First-principles data

At the r2SCAN level, the (210) face of cubic RhMnSc2 (Fm-3m, No. 225) shows a work function of 3.32 eV.
According to RPBE, the (11-21) face of trigonal In3Ni (P-3m1, No. 164) (ISPIN = 1) has a work function of 3.87 eV.
According to r2SCAN, the (20-21) face of hexagonal Al9Co2K (P6/mmm, No. 191) (ISPIN = 1) has a work function of 3.99 eV.
At the r2SCAN level, the (131) surface of HfNb5C6 (C2/m) shows a work function of 3.50 eV.
According to r²SCAN+rVV10, the (100) face of monoclinic Rh2AlS4 (C2/m, No. 12) has a work function of 5.98 eV.
Experimentally, Cd (P63/mmc) has a work function of 4.04 eV (mean of literature values). According to r2SCAN, the (111) face of face-centered cubic Cd has a work function of 3.94 eV.
According to r2SCAN, the (101) surface of HoNiGe3 (Cmmm) (no spin) has a work function of 4.06 eV.
According to r²SCAN+rVV10, the (110) surface of Y4C5 (Pbam) has a work function of 3.64 eV.
According to r²SCAN+rVV10, the (201) face of orthorhombic OsGe2 (Cmce, No. 64) has a work function of 4.63 eV.
At the r2SCAN level, the (111) face of orthorhombic NbTa3Si2 (Cmmm, No. 65) shows a work function of 3.95 eV.
According to r2SCAN, the (211) surface of LiTaAl2 (P4/mmm) has a work function of 4.03 eV.
According to r2SCAN, the (101) face of tetragonal IrW (P4/mmm, No. 123) has a work function of 5.27 eV.
At the r2SCAN level, the (100) surface of ZrFeSb (F-43m) shows a work function of 3.26 eV.
According to r2SCAN, the (010) face of orthorhombic Ir2AlO6 (Cmmm, No. 65) has a work function of 6.63 eV.
According to r²SCAN+rVV10, the (001) face of tetragonal ZrGeTe (P4/nmm, No. 129) has a work function of 4.82 eV.
At the r2SCAN level, the (101) face of orthorhombic AlMnTa (Cmcm, No. 63) shows a work function of 4.38 eV.
At the r2SCAN level, the (131) face of orthorhombic AcCaGe3 (Cmcm, No. 63) shows a work function of 3.52 eV.
According to r²SCAN+rVV10, the (0001) face of trigonal Ti4Hf15C16As4 (P-3m1, No. 164) has a work function of 5.75 eV.
According to r2SCAN, the (110) face of tetragonal Zn3Pt (I4/mmm, No. 139) has a work function of 4.71 eV.
At the r2SCAN level, the (103) face of tetragonal Pt26La9B10 (I4/mmm, No. 139) shows a work function of 3.85 eV.
At the r2SCAN level, the (20-25) face of rhombohedral Co3MnTi2 (R-3m, No. 166) shows a work function of 3.83 eV.
According to r2SCAN, the (103) face of tetragonal WV2 (I4/mmm, No. 139) has a work function of 4.88 eV.
According to r2SCAN, the (001) face of monoclinic Au2TaTi2B4 (P21/m, No. 11) has a work function of 4.42 eV.
At the r²SCAN+rVV10 level, the (0001) face of rhombohedral AuBi2Te4 (R-3m, No. 166) shows a work function of 5.07 eV.
According to r²SCAN+rVV10, the (001) face of tetragonal La5Sr2O3N4 (I4/mmm, No. 139) has a work function of 2.39 eV.
According to r²SCAN+rVV10, the (01-11) face of trigonal Y2CsTe3 (P-3m1, No. 164) has a work function of 2.46 eV.
According to r2SCAN, the (001) face of tetragonal RhFe (P4/nmm, No. 129) has a work function of 4.24 eV.
According to r2SCAN, the (10-14) surface of BaPtSb (P63/mmc) has a work function of 3.56 eV.
According to r2SCAN, the (100) face of tetragonal Re4NbTa3 (I4/mmm, No. 139) has a work function of 4.77 eV.
At the r2SCAN level, the (0001) surface of TiV2C2 (R-3m) shows a work function of 4.65 eV.
At the PBEsol level, the (10-16) surface of Sc5Zr5N4 (P-3m1) shows a work function of 3.37 eV.
According to r²SCAN+rVV10, the (100) face of cubic PtMgTe (F-43m, No. 216) has a work function of 4.20 eV.